Compound	Symmetry	Case	Method	Surface energy [J/m²]
Pb3Fe4O9	R-3, no. 148	(0001) face	r²SCAN+U	0.9